Calculated properties

PET-MAD-S 1.6 (machine-learned potential) predicts that Pb substituting for Bi in CsBi2 [Fd-3m] (1 in 16) has a substitution energy of 0.1 eV. DFT (PBE) gives Hf4Se3Te5 [P3m1] a density of states within about 0.4 eV of the Fermi level of 0.248 states/eV per atom. r2SCAN meta-GGA gives InAlAs2 [R3m] a lattice constant a of 4.163 Å and a lattice constant c of 20.43 Å. r2SCAN+SOC predicts that a Ga-on-Zn substitution (Ga_Zn) in VZn3 [Pm-3m] (1 in every 24 substituted) has a density of states within about 0.4 eV of the Fermi level of 0.452 states/eV per atom. r2SCAN meta-GGA predicts that Y2TaNbO8 [P2] has a hole mass (harmonic mean over directions) of 1.822 m_e. DFT (PBEsol) predicts that titanium orthosilicate (100) [Cmmm] (thickness t = 12.5 Å) has a surface energy of 0.8 J/m². DFT (PBEsol) gives a neutral Bi vacancy (VBi) in Rh2Bi [Fm-3m] (24-atom simulation cell, Rh-rich chemical potentials) a formation energy of 3.4 eV. DFT (PBE) predicts that Li2Al2Se3S [Pm] has a mean electron effective mass of 0.20 electron masses. DFT-LDA predicts that the (110) surface of CoFe [Pm-3m] (3.9 Å film) has a density of states within about 0.2 eV of the Fermi level of 0.847 states/eV per atom, a spin polarisation near the Fermi level of -38.06 % and a largest spin moment on one atom of 2.647 μB. r2SCAN meta-GGA gives rock-salt magnesium selenide (001) (thickness t = 13.6 Å) a surface energy of 0.4 J/m². DFT (PBE) gives neutral antisite Ga on the In sublattice (GaIn) (site 1 of 2) in In4AlGaP4As2 [P2] (pure-element reservoirs, 24-atom supercell) (remark: doubtful: it includes the strain energy of another functional's geometry) a formation energy of -0.5 eV. r2SCAN meta-GGA gives a (100)-cut slab of Pt2GeSi (t_film ≈ 8 Å, surface ∥ parent {110}_tet, Sn replacing the outermost Ge) a density of states within about 0.2 eV of the Fermi level of 0.323 states/eV per atom. LAK gives cotunnite-type barium chloride (001) (thickness t = 4.7 Å) an electron affinity of 1.9 eV. DFT-LDA predicts that an As-on-S substitution (AsS) (site 2 of 3) in Hf4S7Se [P3m1] (1 in every 21 substituted) (remark: doubtful) has a net spin moment of the cell of 0.273 μB and a largest spin moment on one atom of 0.033 μB. Experiment gives CaTiO3 (Pnma) a formation enthalpy of -397.4 kcal/mol, or -3.447 eV/atom. SevenNet-l3i5+D3(BJ) (machine-learned potential) predicts that tetragonal calcium titanium oxide has a formation energy of -3.2 eV per atom. DFT (PBEsol) predicts that the (100) surface of BaZnOS [Cmcm] (5.9 Å film) has a mean distance to the nearest neighbour of 2.208 Å, a distance between the film's outermost nuclei of 4.347 Å and a shortest distance between two atoms of 1.829 Å. HSE06@PBE predicts that CsAuO (100) [Cmcm] (thickness t = 8.7 Å) has a theoretical band gap of 2.1 eV. When SnS2 (CdI2 type, P-3m1) is measured, the smallest direct gap is 2.88 eV (single crystal, forbidden direct transitions, optical absorption). HSE06@PBE predicts that tin(IV) sulfide [Fd-3m] has a theoretical smallest direct gap of 2.095 eV. r2SCAN meta-GGA predicts that a (110) film of MnCoPtNi (about 8 Å thick (on the ordered crystal's own axes), with W for the outermost Mn) has a net magnetic moment of 1.0 μB per atom. DFT (PBEsol) predicts that Pt2Cd3Ga [Pn-3m] has a density of 10.84 g/cm³, a mean distance to the nearest neighbour of 2.707 Å, a lattice constant a of 6.251 Å, a mean distance from Cd to its 4 nearest neighbours of 2.707 Å and a mean distance from Ga to its 4 nearest neighbours of 2.707 Å. PBE0@PBE predicts that an isolated sheet of HfSSe [R3m] (N = 3 layers) has a theoretical smallest direct gap of 2.394 eV. DFT (PBEsol) predicts that Be2Pb2AsP3 [R3m] has a density of 5.849 g/cm³, a mean distance to the nearest neighbour of 2.329 Å, a lattice constant a of 3.887 Å, a lattice constant c of 39.08 Å, a mean distance from As to its nearest neighbour of 2.305 Å and a mean distance from P to its nearest neighbour of 2.238 Å. AM05 gives a Ga-on-Pb substitution (GaPb) in PbSiGe2 [P-4m2] (dopant: Ga, 25%) a density of states within about 0.4 eV of the Fermi level of 0.206 states/eV per atom. DFT-LDA gives a Br-on-S substitution (BrS) (site 1 of 3) in SnGeS3Se [P1] (1 in every 18 substituted) (remark: doubtful: it includes the strain energy of another functional's geometry) a substitution energy of 0.4 eV.